When As2 Pd3 Rb1 (C2/m) is calculated with r2SCAN+rVV10, the mass per unit volume is 7.36 g cm⁻³, the energy relative to competing phases is 35 meV per atom, the E<sub>coh</sub> is 3.83 eV atom⁻¹ and the N(E<sub>F</sub>) is 0.41 per eV per atom.